Computed values

## LaCo3Al3 (P4/nmm)
DFT (r2SCAN) results
ρ: 6.10 g cm⁻³
formation energy ΔEcp relative to the most competing phases: 61 meV atom⁻¹
crystal binding energy relative to isolated atoms: 4.53 eV per atom

## Nb3Fe3Al2 (C2/c)
DFT (r2SCAN) results
average formation energy E_f for a vacancy set: 2.20 eV

## (211)-oriented body-centered cubic Ag₃PO₄ surface
DFT (r2SCAN) results
E_surf: 0.6 J m-2

## monoclinic LiZn₂Ta₂F₁₅ (P2/c)
DFT (r2SCAN) results
volume: 13 Å3/atom

## triclinic V₂Mo₄O₁₇ (P1̄), interstitial Cu atom
DFT (r2SCAN) results
excess volume of the cell with one added Cu atom over the pristine cell: -2.5 Å^3
Cu-induced change in net cell magnetic moment (one atom added): 1 μB

## Na2SbAsTe4 (P2/m)
r2SCAN+rVV10 results
bulk modulus B0: 35 GPa

## Co4GeP3 (P21/m)
DFT (r2SCAN) results
ρ: 7.17 g cm⁻³
formation energy ΔEcp relative to the most competing phases: 2 meV atom⁻¹
crystal binding energy relative to isolated atoms: 4.56 eV per atom
density of states at the Fermi level: 0.30 per eV per atom

## monoclinic Nb₂SiTe₄ (P2₁/c)
the study of doping limits (r2SCAN+rVV10, against HSE06's band edges) results
Fermi-level limit for hole doping, measured upward from the top of the valence band: -1.13 eV
n-type doping limit below the CBM: -0.60 eV

## Li2HgAl2S5 (C2221), P on S's site
the study of a defect (r2SCAN, against HSE06's band edges) results
defect formation energy at mid-gap under the most favorable growth conditions: 1.95 eV

## tetragonal CuAl₂PN₄ (I4̄2m)
DFT (r2SCAN) results
G: 121 GPa
tensile modulus: 306 GPa

## monoclinic Ni₃Sb₂S₂ (C2/m)
DFT (r2SCAN) results
ρ: 6.61 g cm⁻³
formation energy ΔEcp relative to the most competing phases: 29 meV atom⁻¹
crystal binding energy relative to isolated atoms: 3.90 eV per atom
density of states at the Fermi level: 0.29 per eV per atom

## γ-Si3N4 (Fd-3m), (100) surface
band alignment in G0W0 (on r2SCAN's bands) results
remark: about 0.3 eV more on a face of like energy
quasiparticle ionisation energy (IE) from G_0W_0: 8.34 eV
one-shot GW electron affinity at the most stable facet: 2.87 eV
experiment: Si3N4 (amorphous): electron affinity = 2.1 eV

## trigonal Na₂Tl₂V₂O₇ (P3̄)
DFT (r2SCAN) results
enthalpy of formation: -2.2 eV per atom

## cubic Sn(TeO₃)₂ (Pa3̄)
evGW0 from r2SCAN results
lowest direct quasiparticle bandgap at the evGW₀ level: 6.47 eV

## trigonal Pd₉Zn₃B (P3̄m1)
DFT (r2SCAN) results
enthalpy of formation: -0.4 eV per atom

## tetragonal Sc₂NiAl₄Ge₂ (I4/mmm)
RPA on RPBE's orbitals, for r2SCAN's lowest face results
surface formation energy calculated within the random-phase approximation (RPA): 1.28 J m-2

## (001)-oriented orthorhombic Ni₃Sn₂Sb surface (Immm)
the study of adsorption in HSE06+D4 (starting from r2SCAN's structures) results
energy change on sulfur adsorption using the HSE06 hybrid functional with Grimme's D4 dispersion: -1.34 eV

## rhombohedral Tl₂Ta₄O₁₁ (R3̄c)
hybrid DFT (HSE06) results
enthalpy of formation: -2.6 eV per atom

## Sc2ZrSi2 (P4/mbm)
DFT (r2SCAN) results
G: 70 GPa
tensile modulus: 172 GPa

## orthorhombic ZnTiO₃ (Imma)
DFT (r2SCAN) results
G: 57 GPa
tensile modulus: 152 GPa

## Ni15Zn12Al2As2 (R-3m)
DFT (r2SCAN) results
remark: the magnetic order is undecided
maximum local magnetic moment: 0.23 μB
magnetic polarization J: 0.06 T
absolute DOS spin polarization at EF: 20 %
energy gain of the FM state over the most stable alternative spin configuration: 0.0 meV per magnetic atom

## trigonal Ir₃BeSi₂ (P3̄m1)
DFT (r2SCAN) results
volume: 12 Å3/atom

## ScZrW2MoC5 (Pmn21), dilute Cu solute
DFT (r2SCAN) results
Cu solution enthalpy: 3.11 eV
dissolution energy of copper at saturation: 3.11 eV
change in supercell volume due to one Cu atom: 9.6 Å^3
enthalpy of solution at saturation relative to that from the pure element: 0.00 eV

## (101̄2)-oriented hexagonal TiMoC₂ surface (P6₃/mmc)
DFT (r2SCAN) results
WF: 4.9 eV